DFT results

HSE06 gives Rh substituting for Hf (Rh_Hf) in ordered Hf0.5Zr0.5O2 (Cmmm, no. 65) (remark: less sure for a partly filled d or f shell; the host's gap may be too narrow) a transition level above valence band (-2/-3) of 4.36 eV and a transition level below conduction band (-2/-3) of 1.00 eV. DD-r²SCAN gives the Sc–N complex (Sc_Hf–N_O) in HfO2 (Pca21, no. 29) (lowest formation energy configuration for each q) (remark: not checked against measurements) a transition level above valence band (+3/+2) of 1.86 eV, a pressure coefficient of the transition level's height above the valence band (+3/+2) of -21 meV/GPa and a pressure coefficient of the transition level's depth below the conduction band (+3/+2) of 32 meV/GPa. DD-RSH-CAM + a hydrogenic model with r²SCAN's band mass predicts that Ga substituting for Pb (Ga_Pb) in galena (PbS) (remark: spin-orbit coupling matters here, and is left out; this method missed its lab check) has a transition level above valence band (+1/0) of 0.59 eV and a transition level below conduction band (+1/0) of 0.00 eV. HSE06 gives the S–N complex (S_O–N_O) in low quartz (SiO2) (lowest formation energy configuration for each q) (remark: its two charges lie on unlike sites or axes; not checked against measurements) a transition level above valence band (+1/0) of 2.96 eV, a pressure coefficient of the transition level's height above the valence band (+1/0) of 205 meV/GPa and a pressure coefficient of the transition level's depth below the conduction band (+1/0) of -100 meV/GPa. HISS predicts that a P-on-Ga antisite defect (P_Ga) in GaP (μ_tot(q = +2) = 0 μB, μ_tot(q = +1) = 1 μB) (remark: this method missed its lab check) has a transition level above valence band (+2/+1) of 1.30 eV and a transition level below conduction band (+2/+1) of 1.24 eV. HSE06 predicts that the vacancy–Al complex (V_O–Al_Ge) in alpha-quartz GeO2 (lowest formation energy configuration for each q) (remark: the pair may not be bound; not checked against measurements) has a transition level above valence band (0/-1) of 3.62 eV, a pressure coefficient of the transition level's height above the valence band (0/-1) of -31 meV/GPa and a pressure coefficient of the transition level's depth below the conduction band (0/-1) of 87 meV/GPa.